Simulation summary

[r2SCAN + spin-orbit coupling] hexagonal YGaO3 in P63cm, electrons: thermoelectric power at 900 K and a carrier density of 1e+18 cm⁻³ = -523 uV/K, thermoelectric power at 900 K and a carrier density of 1e+19 cm⁻³ = -327 uV/K, thermoelectric power at 900 K and a carrier density of 1e+20 cm⁻³ = -150 uV/K
[HSE06 + spin-orbit coupling] tetragonal Ag₂AlBS₄ in I-4, No. 82, mobile holes (h⁺): thermoelectric power at 900 K and a carrier density of 1e+18 cm⁻³ = 785 uV/K, thermoelectric power at 900 K and a carrier density of 1e+19 cm⁻³ = 587 uV/K, thermoelectric power at 900 K and a carrier density of 1e+20 cm⁻³ = 389 uV/K, thermoelectric power at 900 K and a carrier density of 1e+21 cm⁻³ = 199 uV/K
[HSE06 + spin-orbit coupling] orthorhombic Ca₂HfS₄ in Cmmm, No. 65, negative charge carriers (e⁻): thermoelectric power at 900 K and a carrier density of 1e+18 cm⁻³ = -657 uV/K, thermoelectric power at 900 K and a carrier density of 1e+19 cm⁻³ = -460 uV/K, thermoelectric power at 900 K and a carrier density of 1e+20 cm⁻³ = -270 uV/K, thermoelectric power at 900 K and a carrier density of 1e+21 cm⁻³ = -112 uV/K
[r2SCAN + spin-orbit coupling] trigonal ordered Cd₀.₂₅Zn₀.₇₅O in P3m1, No. 156, mobile holes (h⁺) (remark: The undoped crystal's own electrons and holes change the coefficient by 10 μV/K or more up to 10¹⁸ per cm³ at 600 K and up to 10¹⁹ at 900 K, and the second set's often at heavier doping and lower temperature too. Those values, of which some even have their sign reversed, hang on the gap, and on giving electrons and holes the same relaxation time. r2SCAN usually makes a gap too narrow. HSE06 gives these bands a gap of 1.70 eV): thermoelectric power at 900 K and a carrier density of 1e+18 cm⁻³ = -262 uV/K, thermoelectric power at 900 K and a carrier density of 1e+19 cm⁻³ = 171 uV/K, thermoelectric power at 900 K and a carrier density of 1e+20 cm⁻³ = 379 uV/K, thermoelectric power at 900 K and a carrier density of 1e+21 cm⁻³ = 196 uV/K